[r2SCAN meta-GGA] monoclinic HfO2 (space group P21/c), N on O's site, on the O site with 3 Hf neighbours at a mean 2.08 Å, net spin 0 μB at charge +3 and 1 μB at charge +2, in a metastable form at charge +3 (remark: one charge is never the lowest (negative U); a lower electronic state was found; one charge would lose its carrier to a band; such values missed their lab check): accepting-mode phonon energy ħΩ for charge state +3, along the +3/+2 configuration coordinate = 29 meV, Franck–Condon energy E_FC in final charge state +2, from the ground-state geometry of initial charge state +3 = 1.17 eV, Huang-Rhys parameter for charge state +2, from the relaxed geometry of charge state +3 = 30, accepting-mode phonon energy ħΩ for charge state +2, along the +3/+2 configuration coordinate = 33 meV, emission bandwidth at 0 K for electron capture by a center of charge +3 = 0.56 eV